junction of two fcc Cu(111) electrodes with 45.2 O atoms per nm² between them, stacking from bottom to top, close-packed rows parallel, leads aligned by r2SCAN + Landauer transport (remark: this method missed its lab check on sharp joins of pure metals; an idealized interface; a lower structure may exist) → spin-up specific resistance 1130 fΩ m², spin-down areal resistance 24.8 fΩ m²
Mn at the symmetric Σ9 (114)[1-10] tilt GB in Mo (bcc), Mo-site substitution, solute areal density 4.75 nm⁻² by LDA + Landauer transport (remark: the same calculation in r2SCAN missed its lab check on pure metals' clean boundaries; what a magnetic solute adds depends strongly on the functional; the functionals differ on the solute's moment; may not be converged; its magnetic state is unsure) → spin-up specific resistance 1.68 fΩ m², spin-down areal resistance 1.68 fΩ m²
the L10 TiAl(101) / 4 atomic planes of hcp Ru(0001) / L10 TiAl(101) junction, listed from the bottom up, matched at 2:4:2 surface cells, strained by up to 2.7%, close-packed rows parallel, the two leads aligned by r2SCAN + Landauer transport (remark: this method missed its lab check on sharp joins of pure metals; an idealized interface; may not be converged; its magnetic state is unsure) → spin-up specific resistance 3.44 fΩ m², spin-down areal resistance 3.71 fΩ m²
Co substituting for Al at the Σ3 (111)[1-10] symmetric tilt grain boundary in CsCl-type NiAl, 1.76 solute atoms per nm² by LDA + Landauer transport (remark: the same calculation in r2SCAN missed its lab check on pure metals' clean boundaries; what a magnetic solute adds depends strongly on the functional; may not be converged) → spin-up specific resistance 1.82 fΩ m², spin-down areal resistance 2.39 fΩ m²
Mn at the [1-10]-tilt Σ11 (113) symmetric grain boundary in fcc Ir, Ir-site substitution, solute areal density 8.16 nm⁻² by LDA + Landauer transport (remark: the same calculation in r2SCAN missed its lab check on pure metals' clean boundaries; what a magnetic solute adds depends strongly on the functional; may not be converged) → spin-up specific resistance 0.717 fΩ m², spin-down areal resistance 1.28 fΩ m²
Ni in the Σ = 5 (210) symmetric tilt boundary of fcc Rh, tilt axis [001], Rh-site substitution, solute areal density 3.1 nm⁻² by PBEsol + Landauer transport (remark: the same calculation in r2SCAN missed its lab check on pure metals' clean boundaries; what a magnetic solute adds depends strongly on the functional; the functionals differ on the solute's moment; may not be converged; its magnetic state is unsure) → spin-up specific resistance 0.831 fΩ m², spin-down areal resistance 0.831 fΩ m²
Σ5 (310) symmetric tilt grain boundary about the [001] axis in L12 Al3Sc, with Mn substituting for Al, GB solute coverage = 1.89 atoms nm⁻² by PBEsol + Landauer transport (remark: the same calculation in r2SCAN missed its lab check on pure metals' clean boundaries; the functionals differ widely on the added resistance; what a magnetic solute adds depends strongly on the functional; may not be converged) → spin-up specific resistance 3.66 fΩ m², spin-down areal resistance 3.79 fΩ m²
Co at a (20-21)[1-210] STGB in hcp Ru, Ru-site substitution, solute areal density 4.18 nm⁻² by PBEsol + Landauer transport (remark: the same calculation in r2SCAN missed its lab check on pure metals' clean boundaries; what a magnetic solute adds depends strongly on the functional; the functionals differ on the solute's moment; may not be converged; its magnetic state is unsure) → spin-up specific resistance 1.13 fΩ m², spin-down areal resistance 1.13 fΩ m²
B20 CoSi(001)/O/B20 CoSi(001) junction with 28.6 O atoms/nm², bottom-to-top order, close-packed directions parallel by r2SCAN + Landauer transport (remark: this method missed its lab check on sharp joins of pure metals; an idealized interface; may not be converged; sensitive to the cell, as the crystal has few channels; tunneling, so only an order of magnitude; a lower structure may exist) → spin-up specific resistance 78100 fΩ m², spin-down areal resistance 64600 fΩ m²
Σ3 (112) symmetric tilt grain boundary about the [1-10] axis in CsCl-type RuAl, with Co substituting for Ru, GB solute coverage = 4.59 atoms nm⁻² by r2SCAN + Landauer transport (remark: this method missed its lab check on pure metals' clean boundaries; the solute changed the boundary's structure; what a magnetic solute adds depends strongly on the functional; may not be converged) → spin-up specific resistance 3.09 fΩ m², spin-down areal resistance 2.59 fΩ m²
Mn replacing Ni at a (110) twin boundary in NiSi (MnP-type), GB solute coverage = 2.94 atoms nm⁻² by PBEsol + Landauer transport (remark: the same calculation in r2SCAN missed its lab check on pure metals' clean boundaries; the functionals differ widely on the added resistance; what a magnetic solute adds depends strongly on the functional; the functionals differ on the solute's moment; may not be converged) → spin-up specific resistance 3.15 fΩ m², spin-down areal resistance 3.25 fΩ m²
fcc Cu(111) / 1 atomic plane of hcp Ru(0001) / fcc Cu(111) junction, bottom-to-top order, 13:12:13 commensurate interface supercell (surface cells per layer), max. strain 1.8%, layer-to-layer twist of close-packed rows 16°, then 16°, top and bottom electrodes aligned by LDA + Landauer transport (remark: the same calculation in r2SCAN missed its lab check on sharp joins of pure metals; an idealized interface; a layer is distorted or partly rebuilt; its magnetic state is unsure; a lower structure may exist) → spin-up specific resistance 0.890 fΩ m², spin-down areal resistance 0.890 fΩ m²
D513 Ni2Al3(11-20) / 7 atomic planes of N-terminated rock-salt TiN(111) / D513 Ni2Al3(11-20) junction, bottom layer first, near-coincidence cell with 3, 14 and 3 surface unit cells, strain no more than 4.1%, twist angles between neighbouring crystals' close-packed directions θ_1 = 17°, θ_2 = 17° by PBEsol + Landauer transport (remark: the same calculation in r2SCAN missed its lab check on sharp joins of pure metals; an idealized interface; its magnetic state is unsure; a lower structure may exist) → spin-up specific resistance 11.8 fΩ m², spin-down areal resistance 11.8 fΩ m²
L12 Al3Sc(111) / about 10 Å of melt-quenched TiN / L12 Al3Sc(111) junction, minimum-energy sample among 3 small ones, layers listed bottom up, close-packed directions aligned, leads in twin orientation by PBEsol + Landauer transport (remark: the same calculation in r2SCAN missed its lab check on sharp joins of pure metals; a learned potential made the glass; the film has reacted with the leads; its magnetic state is unsure) → spin-up specific resistance 10.3 fΩ m², spin-down areal resistance 10.3 fΩ m²
bcc Mo(110) / about 7 Å of melt-quenched MoO2 / hcp Ru(0001) junction, the lowest in energy of 3 small samples, listed from the bottom up, matched at 14:15 surface cells, strained by up to 1.4%, each crystal's close-packed rows turned from the last one's by 11° by PBEsol + Landauer transport (remark: the same calculation in r2SCAN missed its lab check on sharp joins of pure metals; a learned potential made the glass; the film has reacted with the leads; its magnetic state is unsure) → spin-up specific resistance 10.2 fΩ m², spin-down areal resistance 9.50 fΩ m²
B20 CoSi(001) / 7 atomic planes of Ti-terminated rock-salt TiN(111) / B20 CoSi(001) junction, bottom layer first, near-coincidence cell with 5, 12 and 5 surface unit cells, strain no more than 2.4%, twist angles between neighbouring crystals' close-packed directions θ_1 = 7°, θ_2 = 7° by r2SCAN + Landauer transport (remark: this method missed its lab check on sharp joins of pure metals; an idealized interface; may not be converged; sensitive to the cell, as the crystal has few channels) → spin-up specific resistance 113 fΩ m², spin-down areal resistance 128 fΩ m²
(21-33) twin grain boundary in hcp titanium by PBEsol + Landauer transport (remark: the same calculation in r2SCAN missed its lab check; a lower structure may exist; may depend on the cell's size; its magnetic state is unsure) → spin-up specific resistance 4.49 fΩ m², spin-down areal resistance 4.48 fΩ m²
(33-61) boundary between twin-related grains of WC-type TaN by PBEsol + Landauer transport (remark: the same calculation in r2SCAN missed its lab check on pure metals' clean boundaries; sensitive to the cell, as the crystal has few channels) → spin-up specific resistance 106 fΩ m², spin-down areal resistance 218 fΩ m²
Σ17 (410)[001] symmetric tilt grain boundary in rock-salt ZrN by LDA + Landauer transport (remark: the same calculation in r2SCAN missed its lab check on pure metals' clean boundaries; its magnetic state is unsure) → spin-up specific resistance 2.39 fΩ m², spin-down areal resistance 2.39 fΩ m²
bcc-W(110)/Ti2ON/bcc-W(110) with a roughly 10 Å melt-quenched Ti2ON layer, min. energy over 3 small samples, stack read from bottom to top, orientation relationship: close-packed rows parallel by LDA + Landauer transport (remark: the same calculation in r2SCAN missed its lab check on sharp joins of pure metals; a learned potential made the glass; the film has reacted with the leads; its magnetic state is unsure) → spin-up specific resistance 9.94 fΩ m², spin-down areal resistance 9.94 fΩ m²
(31-41) boundary between twin-related grains of AlB2-type TiB2 by r2SCAN + Landauer transport (remark: this method missed its lab check on pure metals' clean boundaries) → spin-up specific resistance 8.59 fΩ m², spin-down areal resistance 7.50 fΩ m²
interface between hcp Ti(0001) and bcc Mo(110), the lowest in energy of 3 small samples, listed from the bottom up, matched at 14:15 surface cells, strained by up to 0.7%, close-packed rows parallel, with about 25% of the atoms exchanged at random between the two interfacial planes by r2SCAN + Landauer transport (remark: this method missed its lab check on sharp joins of pure metals; the mixing is imposed, and needn't be stable; may not be converged) → spin-up specific resistance 4.52 fΩ m², spin-down areal resistance 4.58 fΩ m²
bcc-Mo(110)/Ti2ON/bcc-Mo(110) with a roughly 10 Å melt-quenched Ti2ON layer, min. energy over 3 small samples, stack read from bottom to top, orientation relationship: close-packed rows parallel by LDA + Landauer transport (remark: the same calculation in r2SCAN missed its lab check on sharp joins of pure metals; a learned potential made the glass; its magnetic state is unsure) → spin-up specific resistance 7.40 fΩ m², spin-down areal resistance 7.40 fΩ m²
interface between hcp Ti(0001) and bcc W(110), bottom-to-top order, commensurate at 14:15 surface unit cells, ≤1% strain, close-packed directions aligned by r2SCAN + Landauer transport (remark: this method missed its lab check; an idealized interface; may not be converged) → spin-up specific resistance 5.12 fΩ m², spin-down areal resistance 6.31 fΩ m²
Mn on the Cu site at the (101)[010] symmetric tilt grain boundary of θ-CuAl2, GB solute coverage = 1.08 atoms nm⁻² by r2SCAN + Landauer transport (remark: this method missed its lab check on pure metals' clean boundaries; a lower structure of the clean boundary exists; the solute hardly binds there; the solute's site lies off the boundary plane; what a magnetic solute adds depends strongly on the functional; the functionals differ on the solute's moment; may not be converged) → spin-up specific resistance 1.40 fΩ m², spin-down areal resistance 1.64 fΩ m²
fcc Ir(111) / L10 TiAl(101) junction, bottom-to-top order, commensurate at 4:2 surface unit cells, ≤2.5% strain, close-packed directions aligned by LDA + Landauer transport (remark: the same calculation in r2SCAN missed its lab check on sharp joins of pure metals; an idealized interface; its magnetic state is unsure) → spin-up specific resistance 2.23 fΩ m², spin-down areal resistance 2.23 fΩ m²
bcc V/fcc Rh heterointerface with V(110) ∥ Rh(111) as the contact planes, bottom-up layer order, up to 2.5% applied strain, close-packed rows parallel by PBEsol + Landauer transport (remark: the same calculation in r2SCAN missed its lab check; an idealized interface; its magnetic state is unsure) → spin-up specific resistance 1.30 fΩ m², spin-down areal resistance 1.30 fΩ m²
the bcc Mo(110) / about 10 Å of melt-quenched MoO2 / bcc Mo(110) junction, the lowest in energy of 3 small samples, listed from the bottom up, close-packed rows parallel by r2SCAN + Landauer transport (remark: this method missed its lab check on sharp joins of pure metals; a learned potential made the glass; the film has reacted with the leads) → spin-up specific resistance 22.5 fΩ m², spin-down areal resistance 46.9 fΩ m²
hcp Ru(0001) / 14.7 O atoms per nm² / CsCl-type NiAl(110) junction, bottom-to-top order, commensurate at 13:7 surface unit cells, ≤1.1% strain, close-packed directions aligned by PBEsol + Landauer transport (remark: the same calculation in r2SCAN missed its lab check on sharp joins of pure metals; an idealized interface; its magnetic state is unsure; a lower structure may exist) → spin-up specific resistance 5.41 fΩ m², spin-down areal resistance 5.41 fΩ m²
C54 TiSi2(001) / 4 atomic planes of hcp Ti(0001) / C54 TiSi2(001) junction, bottom layer first, surface-cell ratio 7:19:7, strain ≤ 1.2%, close-packed rows twisted 11° at the lower interface and 11° at the upper, axes ordered a < b < c by PBEsol + Landauer transport (remark: the same calculation in r2SCAN missed its lab check on sharp joins of pure metals; an idealized interface; its magnetic state is unsure; a lower structure may exist) → spin-up specific resistance 7.30 fΩ m², spin-down areal resistance 7.30 fΩ m²
hcp Ru(0001) / 12 atomic planes of O-terminated rutile RuO2(100) / hcp Ru(0001) junction, bottom-to-top order, commensurate at 12:5:12 surface unit cells, ≤3% strain, close-packed directions aligned by r2SCAN + Landauer transport (remark: this method missed its lab check on sharp joins of pure metals; an idealized interface; a layer is distorted or partly rebuilt; a lower structure may exist) → spin-up specific resistance 8.16 fΩ m², spin-down areal resistance 6.72 fΩ m²
Σ3 (112)[1-10] symmetric tilt grain boundary (coherent twin) in bcc V by LDA + Landauer transport (remark: the same calculation in r2SCAN missed its lab check; its magnetic state is unsure; may not be converged) → spin-up specific resistance 0.563 fΩ m², spin-down areal resistance 0.562 fΩ m²